DFT results

pre-reaction complex of the gas-phase ligand exchange TaH₂(CH₃O)₃ + AlH₃ → TaH₃(CH₃O)₂ + AlH₂(CH₃O), singlet | r2SCAN-D4//ωB97X-D3(BJ) (remark: not checked against measurements) | relative enthalpy ΔH at 298 K (isolated reactants taken as zero) -153.7 kJ/mol
amorphous Ga₂O₃ (a-Ga₂O₃), O atom (bonded to 3 Ga at 1.90 to 1.93 Å), defect-free, quenched sample 6 | r2SCAN with semicore states (remark: such values missed their lab check; a learned potential made the glass) | ¹⁷O quadrupolar coupling constant C_Q 4.80 MHz
amorphous InGaZnO_x (In/Ga/Zn molar ratio 3/1/2), In atom (bonded to 5 O; 2.51 Å from the defect) at interstitial H (charge +1; as a hydroxyl; nearest metals Zn at 2.4 Å, In at 2.5 Å, Zn at 2.7 Å, In at 2.8 Å and Ga at 2.8 Å) | r2SCAN (remark: such values missed their lab check, which had only other elements; a learned potential made the glass) | quadrupole coupling constant C_Q of ¹¹⁵In -185 MHz | η_Q 0.85
amorphous In-Ga mixed oxide with a molar In-to-Ga ratio of 3:1, In atom (bonded to 6 O; 3.68 Å from the defect) at an O vacancy (charge 0; the missing O was bonded to 2 In and 1 Ga; nearest metals In at 1.6 Å, Ga at 1.6 Å, In at 2.3 Å, In at 3.2 Å and Ga at 3.5 Å) | r2SCAN (remark: such values missed their lab check, which had only other elements; a learned potential made the glass) | quadrupole coupling constant C_Q of ¹¹⁵In -362 MHz | η_Q 0.44
SiH₂Cl₂* → SiH₂Cl* + Cl* step on Si-terminated t-WSi₂(112) at a N(CH₃)₂ precoverage of 4.0 nm⁻², 1.24 nm² cell | optB88-vdW//rev-vdW-DF2 (remark: not checked against measurements) | reaction energy with each species adsorbed separately -0.76 eV
one H₂ molecule on suspended monolayer 1H-MoS₂ with a vacancy of one Mo atom and all six S atoms bonded to it | rev-vdW-DF2 on r2SCAN+rVV10 geometries (remark: r2SCAN+rVV10 missed its lab check on the few such cases measured; the empty opening is metastable; one such state, which may not be the lowest) | dissociative adsorption energy E_ads,diss, referenced to the gas-phase molecule -2.27 eV
zircon-type hafnium orthosilicate, hafnium-site manganese, net spin 3 μB at charge 0 and 4 μB at charge -1 | HISS (remark: such values missed their lab check) | PL band width W(0 K) for electron capture by the 0 state 0.69 eV
the reaction HI* → H* + I* on Ir(111) precovered with 1.9 (MeCp) per nm², 1.61 nm² cell | harmonic transition-state theory on RPBE//rev-vdW-DF2 (remark: the saddle is mainly another motion than the bond's breaking) | base-10 logarithm of the per-site reverse rate constant in s⁻¹ at 300 °C and unit coverages -2.5
monoclinic zirconium oxide (space group P2₁/c, #14), complex formed by an oxygen vacancy and zirconium-site scandium, in its lowest form at each charge | DD-r2SCAN (remark: the supercell may bias an open shell's anisotropy; not checked against measurements) | P_min (q = 0), lowest principal value of the elastic dipole tensor P_ij (P > 0 for expansion) -4.8 eV | second-largest principal component of the elastic dipole tensor for charge state 0 (positive if the defect expands the lattice) -2.0 eV | maximum eigenvalue of the elastic dipole tensor P_ij for q = 0 (positive = expansive) 0.0 eV
clean (110) face of TiO₂ in the rutile structure, F atom (bonded to 2 Ti of the surface) of reacted MoF6 (split into F4MoO (with O from the slab, on O and Ti) and 2 × F (on Ti)), coverage 0.87 per nm² | r2SCAN ΔSCF on r2SCAN+rVV10 geometries (remark: its lab check passed, but had no case like this; other products may be lower) | F 1s core-level binding energy (CLBE, from the surface's pre-adsorption vacuum level, aligned to one measured peak) 690.51 eV
short-circuited capacitor of tetragonal P4mm PbZr₀.₅Ti₀.₅O₃(001) with Ni-terminated NiAl(001) electrodes, 17 cation planes thick, ending in (Zr,Ti)O2, ordered alloy, CsCl-type NiAl strained to fit the film, abrupt single-domain model | PBEsol with a finer k-mesh on r2SCAN+rVV10 geometries (remark: the same calculation in HSE06 missed its lab check; carriers spilled into the film in r2SCAN+rVV10, so barriers and fields reflect a pinned band edge, not the interface) | electron barrier Φ_e at the interface with negative bound polarization charge 1.14 eV | n-type SBH (polarization into the interface) -0.12 eV | depth of the valence-band maximum below the electrode Fermi level (P away from the interface) 1.28 eV | E_F − E_V at the interface that the polarisation points towards 2.54 eV
an extra Ir atom in amorphous La2Si2O7, charge +2, Fermi level at mid-gap, mean over cells' lowest sites | r2SCAN+rVV10 on r2SCAN geometries (remark: not checked against measurements; a learned potential made the glass) | solution energy with respect to elemental bulk Ir 3.40 eV | insertion energy relative to an isolated Ir atom -4.18 eV
non-crystalline MgSiO₃, one H2O molecule | transition-state theory on r2SCAN+rVV10 (remark: not checked against measurements; a learned potential made the glass; may hold only below about 10^-10 Pa; for the intact gas, which may also react with the glass; uncertain by an order of magnitude or more; a real film may be far more permeable; in some cells a lower path may be missing, or one of the path's saddles is unconfirmed, so the barrier may be too low, or the gas reacts beyond the saddle, or the top is approximate, as no saddle converged) | 5-cell median of log₁₀ permeability at 25 °C in the dilute limit, with permeability in mol·m/(m²·s·Pa) -37.7
amorphous In-Zn mixed oxide with a molar In-to-Zn ratio of 5:1, O atom (bonded to 3 In; to 4 In without the defect; 2.80 Å from the defect) at interstitial H (charge -1; as H on metal; nearest metals In at 1.7 Å, In at 2.5 Å, In at 3.1 Å, In at 3.3 Å and In at 3.4 Å) | r2SCAN (remark: such values missed their lab check; a learned potential made the glass; usually not the lowest form at this charge; includes a lasting rearrangement of the glass) | ¹⁷O quadrupolar coupling constant C_Q 1.93 MHz | η_Q 0.28
gaseous FeCpMe(CO)2⁺, doublet, cation of: dicarbonyl(cyclopentadienyl)(methyl)iron | ωB97X-D3(BJ) | zero-point energy E_ZP 3.808 eV
Ti(CH₃)Cl₃ on CH₃-covered C54 TiSi₂(111) (Si-terminated, initially 8.8 CH₃/nm²), 1.36 nm² cell | RPBE//rev-vdW-DF2 (remark: the same calculation in rev-vdW-DF2 missed its lab check on clean surfaces; the surface itself rearranges; an adsorbed state may be short-lived; it may split as it lands; may include a further rebuilding of the surface; it binds differently on the clean surface) | E_ads − E_ads(clean surface), positive if weaker 0.05 eV